Ba2S3 in I4_1md by hybrid DFT (HSE06) => calculated direct gap Eg^dir 2.57 eV
rhombohedral Cu9S5 by r2SCAN+rVV10 => formation enthalpy -0.17 eV atom⁻¹
wurtzite-stannite Cu2MgS4Si by DFT (r2SCAN) => formation enthalpy -0.85 eV atom⁻¹
CoFe6Si in P4/mmm by DFT (r2SCAN) => maximum local magnetic moment 2.66 μB, magnetization 2.17 T, spin polarization ratio at the Fermi energy (absolute value) 35 %, energy gain of the FM state over the most stable alternative spin configuration 69 meV per magnetic atom
ZrSn2O6 in P-31m by DFT (r2SCAN) => formation enthalpy -2.39 eV atom⁻¹
MgHgSn2P4 in I-4, (001) surface by DFT (r2SCAN) (remark: may be polar) => surface energy σ 0.74 J/m²
CoNi in R-3m by DFT (r2SCAN) => volume 10.6 Å³ per atom
antiperovskite InNSc3 by derived from r2SCAN and from the RPA on formation and cohesion (on r2SCAN's orbitals) => absolute deviation of the functional's formation energy E_f from the RPA value 0.111 eV atom⁻¹